DFT results

amorphous mixed oxide of indium, gallium and zinc in the atomic proportions 3:1:1, In atom (neighbours O at 2.06, 2.10, 2.12, 2.17 and 2.30 Å; nearest metal In at 3.23 Å; 4.41 Å from the defect) at an O vacancy (charge +1; the missing O was bonded to 3 In and 1 Ga; nearest metals In at 1.9 Å, Ga at 2.0 Å, In at 2.7 Å, In at 2.7 Å and In at 3.6 Å); HSE06 on r2SCAN geometries (remark: not checked against measurements; a learned potential made the glass; this method's Ga and In couplings were 30 to 70% too small in two measured radicals; the isotropic part lacks core polarization; this form is never the stable one in HSE06); Fermi contact term for ¹¹⁵In: 99.0 MHz; ¹¹⁵In A-tensor principal value (smallest by absolute value): 96.0 MHz; ¹¹⁵In HFCC (intermediate-magnitude principal component): 96.0 MHz; ¹¹⁵In hyperfine coupling tensor principal component (largest in magnitude): 106 MHz
TS1 (Si(OSiH3)F2-OSiH3 + HF, Si–O cleavage, SiO2 cluster model, aq.), no further explicit waters, etchant at 1 mol/L, associative path; at this point: Si-F forms and H transfer; B3LYP-D4/C-PCM; length of the Si–O bond to the leaving group: 1.706 angstrom; magnitude of the imaginary vibrational frequency: 861 cm⁻¹; length of the forming Si–F bond: 2.059 angstrom; attack angle relative to the bond to the leaving group: 70 °
bixbyite In2O3 (Ia-3), Ni on In's site, charge 0, spin 1/2, on the In site with 6 O at a mean 2.18 Å, about Ci symmetry, nucleus: O with 1 Ni at 1.96 Å and 3 In at 2.19 to 2.25 Å, 1.96 Å from the atom with the most spin, mean of 2 alike; HSE06 hybrid DFT; isotropic part of the ¹⁷O hyperfine tensor: -9.22 MHz; ¹⁷O anisotropic HFCC A_aniso (A∥ = A_iso + 2A_aniso): 4.94 MHz; ¹⁷O NQCC: -4.61 MHz; asymmetry parameter η: 0.37; integrated spin magnetization in the atom's Voronoi volume: -0.039 electrons; local s-channel spin population (PAW-sphere projection): 0.001 electrons
bond scission of adsorbed CH3C(C)CH3 that gives CH3C(C)CH2* and H* on nickel (111); optB88-vdW//rev-vdW-DF2 (remark: not checked against measurements); reaction energy with each species adsorbed separately: 0.25 eV
fluorinated wurtzite ZnO(10-10), with 11.9 F per nm², reaction Zn(OiPr)2* → Zn vacancy + Zn(OiPr)2(g) at a top Zn atom (originally bonded to 4 F and 1 O), 1.34 nm² cell; RPBE//r2SCAN+rVV10 (remark: not checked against measurements; the surface is metastable, as it has a lower form); desorption energy of the volatile etch product: 1.27 eV
wurtzite-type GaN with gadolinium substituted on 4.17% of the cation sites, stress-free, one quasi-random Ga46Gd2N48 cell, uniform polarization reversal through the layered hexagonal structure; DFT-LDA (remark: the same calculation in r2SCAN+rVV10 missed its lab check; real films switch at far lower fields); intrinsic coercive field from the maximum slope of the switching path, forward: 39.3 MV/cm; intrinsic coercive field from the maximum slope of the switching path, backward: 39.4 MV/cm
solid Al(C14H22N5)(Me)2 (C14H22N5 has SMILES Cc1cc(C)n(CC[N-]CCn2nc(C)cc2C)n1), molecular crystal, space group P21/c, 4 formula units per primitive cell; rev-vdW-DF2; mean Al-N bond length: 1.930 angstrom; mean Al-C bond length: 1.988 angstrom; shortest intermolecular N···H distance: 2.45 angstrom; shortest intermolecular C···H distance: 2.71 angstrom; minimum intermolecular H–H distance: 2.19 angstrom
α-gallium nitride, pair made of a boron dopant on a gallium site and a vacant nitrogen site, charge +3, atom: Ga with 3 N at 1.86 to 1.87 Å, 2.3 Å from the defect; PBEsol ΔSCF on r2SCAN geometries (remark: such values missed their lab check, which had only other elements); Ga 2p XPS chemical shift relative to the defect-free host: 1.85 eV
(110)Si/SiO2 structure, Si atom (bonded to 3 Si at 2.37 to 2.53 Å; 2.0 Å from the defect's centre; 3.0 Å into the Si from the interface) at a Si vacancy (charge 0; 4.8 Å into the Si from the interface) in a stack; r2SCAN ΔSCF on HSE06 geometries (remark: atoms' shifts narrowly missed their lab check; one small model of the interface; the frozen core made Si's shifts 12% too large in test molecules); BE(Si 2p) − mean BE(Si 2p inside defect-free Si): 0.18 eV
low quartz (silica), platinum dopant on a silicon site, charge 0, spin 1, about C2 symmetry, nucleus: Si with 4 O at 1.61 to 1.63 Å, 3.17 Å from the atom with the most spin, mean of 2 alike; HSE06 hybrid DFT (remark: the isotropic part lacks core polarization); isotropic part of the ²⁹Si hyperfine tensor: 5.25 MHz; axial component b of the ²⁹Si hyperfine tensor (A∥ = a + 2b): -0.33 MHz
isolated system of one neutral manganese atom and one neutral rhenium atom, lowest electronic state found, head-on collision, by centre-of-mass energy; scalar-relativistic PBE0 (remark: not checked against measurements; lacks spin-orbit coupling, which matters here); distance of closest approach at 1 eV: 1.891 angstrom; distance of closest approach at 3 eV: 1.670 angstrom; distance of closest approach at 10 eV: 1.450 angstrom; distance of closest approach at 30 eV: 1.264 angstrom; distance of closest approach at 100 eV: 1.045 angstrom
hafnon (hafnium silicate), aluminum dopant on a silicon site, charge 0, spin 1/2, about Cs symmetry, nucleus: Al with 4 O at 1.70 to 1.82 Å, part of the defect, 1.82 Å from the atom with the most spin; DD-PBE0 on HSE06 geometries (remark: a lower, rearranged state exists; the isotropic part lacks core polarization); isotropic hyperfine parameter a for ²⁷Al: -21.6 MHz; axial part b of the aluminum-27 hyperfine interaction (A∥ = A_iso + 2b): 1.47 MHz
a-AlOF, ligand transfer F* + TiCl4 → Cl* + TiFCl3, which hands Cl to a top Al atom (originally bonded to 4 F and 2 O), 1.39 nm² cell; r2SCAN+rVV10 (remark: one site of one small amorphous model; the product has a lower form; the starting site has a lower form); d(Cl–Al) of the new bond in the product: 2.45 angstrom
monoclinic P21/c ZrO2 with 12.5% cation-site Y doping and 3.12% of O sites vacant for charge compensation, clamped to the polar phase's (111) plane at +2% biaxial strain, in its own lowest orientation, one quasi-random Zr28Y4O62 cell; r2SCAN+rVV10; effective coordination number of Y: 6.7; mean bond length at Y sites: 2.284 angstrom; effective coordination number of Zr: 6.5; mean bond length at Zr sites: 2.134 angstrom; effective coordination number of O: 3.3; mean bond length at O sites: 2.144 angstrom
Ti(CH3)Cl3 adsorbed on the N/Ti-terminated TiN(100) surface; rev-vdW-DF2; change in zero-point energy upon adsorption: 0.04 eV; total net Bader charge summed over the adsorbate atoms: -0.83 e; adsorption-induced work function shift Δφ for a surface area of 1.07 nm² per adsorbate: 0.98 eV; highest harmonic vibrational frequency of the adsorbate: 3004 cm⁻¹
surface reaction AlF* + H* = Al* + HF* on the Al/Co-terminated (110) facet of CoAl; r2SCAN+rVV10//rev-vdW-DF2 (remark: this method puts whole depositions too far uphill; the slab's lower magnetic state isn't used); reaction energy with each species adsorbed separately: 2.98 eV